Computed values

## monoclinic Cd6TeS3Se2 (Cm), +0.5% biaxial strain parallel to (001)
DFT-r2SCAN results
strain-induced change in total energy: 0.272 meV atom⁻¹
average of the two in-plane principal stresses (tension taken as positive): 0.315 GPa

## tetragonal V2CP (P4/mmm)
PET-MAD-S 1.6 (machine-learned potential) results
remark: without LO-TO splitting
highest optical phonon frequency at Γ: 504 cm^-1

## TlCu2Br3 (Cmcm), on the lattice of CsCu2Br3
DFT-r2SCAN results
remark: doubtful
hole conductivity effective mass (directional harmonic mean): 2.567 m_0

## Zr2VWTe8, ultrathin sheet
DFT-HSE06 results
remark: not the ground state; doubtful
largest local spin magnetic moment μ_spin: 1.841 Bohr magnetons

## trigonal Ti2Si3C5 (P3m1), at a pressure of 2 GPa
GLLB-SC results
average electron effective mass: 0.80 m_0

## orthorhombic TaNbO5 (Pmc2_1), +3% biaxial strain parallel to (010)
DFT-PBE results
remark: doubtful
hole conductivity effective mass (directional harmonic mean): 5.513 m_0

## Ga3P2As (Imm2)
PET-OMAD-S+D3(BJ) (machine-learned potential) results
E_form: -0.34 eV/atom

## PbI2, ultrathin sheet
HSE06@PBE results
CBM depth below vacuum: 3.54 eV

## orthorhombic Ti2Pt2GeSi (Pmn2_1)
DFT-PBEsol results
remark: doubtful: the average over energy may be far from the value at the Fermi level itself, and can even change the other way
electronic DOS in a window of about ±0.4 eV centered on the Fermi energy: 0.445 states/eV per atom

## orthorhombic TiSiO4 (Cmmm), +1.6% biaxial strain parallel to (010)
DFT (LDA) results
lowest Γ-point phonon frequency excluding acoustic modes (imaginary reported as negative): -91.90 cm^-1

## orthorhombic BAl3P2As2 (Pmm2)
SevenNet-l3i5 (machine-learned potential) results
incompressibility: 76 GPa

## trigonal TaNb5CN5 (P3m1)
DFT-r2SCAN results
volume: 10.8 Å^3/atom

## 6H-ZnS, uniaxially strained by -1.5% along [0001]
DFT (LDA) results
strain-induced change in total energy: 1.814 meV atom⁻¹
uniaxial stress (+ tensile, − compressive): -2.016 GPa

## monoclinic TlNaH2O2 (Pm)
DFT-PBEsol results
average nearest-neighbor distance at the 15-coordinate Tl site: 3.077 Å

## monoclinic VPO5 (C2/m)
WC results
calculated band gap Eg: 1.75 eV

## tetragonal Zn5S4Se (I-4m2), -1.2% biaxial strain parallel to (001)
HSEsol results
calculated minimum vertical band gap: 2.931 eV